Calculated properties

At the DFT (r2SCAN) level, orthorhombic HgAg2SI2 (Cmc2_1) shows a density of 6.12 g/cm3, an E_compound − E_competing phases of -2 meV per atom and an E_coh of 2.24 eV/atom. Experiment gives HgAg2SI2 (orthorhombic) a density of 6.35 g/cm³ (X-ray density).
According to DFT (r2SCAN), triclinic SrCaC2O6 (P-1) has a density of 3.21 g/cm3, an E_compound − E_competing phases of 12 meV per atom and an E_coh of 6.05 eV/atom.
At the DFT (r2SCAN) level, orthorhombic titanium beryllium silicide TiBeSi (Pnma) shows a density of 3.84 g/cm3, an E_compound − E_competing phases of -37 meV per atom, an E_coh of 4.97 eV/atom and a density of states at the Fermi level of 0.28 per eV per atom.
According to DFT (r2SCAN), rhombohedral sodium manganese vanadium bromide Na2MnVBr6 (R3) has a density of 3.94 g/cm3 and an E_coh of 3.23 eV/atom.
According to DFT (r2SCAN), hexagonal V2TaC2P (P6_3/mmc) (NSP calculation) has a density of 8.43 g/cm3, an E_coh of 6.71 eV/atom and a density of states at the Fermi level of 0.70 per eV per atom.
At the DFT (r2SCAN) level, RbNaO2 (Pmmn) shows a density of 3.58 g/cm3, an E_compound − E_competing phases of 17 meV per atom and an E_coh of 3.02 eV/atom.
At the rev-vdW-DF2 level, tetragonal Pt2PI (P-4m2) shows a density of 10.11 g/cm3.
According to DFT (r2SCAN), KPtAs (P63/mmc) has a density of 6.59 g/cm3, an E_compound − E_competing phases of 14 meV per atom, an E_coh of 3.65 eV/atom and a density of states at the Fermi level of 0.74 per eV per atom.
According to DFT-PBE, PbBr2 (Cmce) has a density of 4.77 g/cm3, an E_compound − E_competing phases of -569 meV per atom and an E_coh of 2.84 eV/atom. As measured, PbBr2 (Pnma) has a density of 6.67 g/cm³ (given as specific gravity) and a cohesive energy of 167.6 kcal/mol (298 K).
At the r²SCAN+rVV10 level, trigonal C3Sb (P-3m1) shows a density of 3.83 g/cm3, an E_compound − E_competing phases of 44 meV per atom, an E_coh of 6.44 eV/atom and a density of states at the Fermi level of 0.00 per eV per atom.
At the DFT-PBE level, triclinic cesium lithium niobium sulfide Cs2LiNbS4 (P-1) shows a density of 3.15 g/cm3, an E_compound − E_competing phases of -124 meV per atom and an E_coh of 4.07 eV/atom.
At the DFT (r2SCAN) level, tetragonal intermetallic Mn2Ir2Al (P4/mmm) shows a density of 12.56 g/cm3, an E_compound − E_competing phases of 62 meV per atom, an E_coh of 5.46 eV/atom and a density of states at the Fermi level of 0.34 per eV per atom.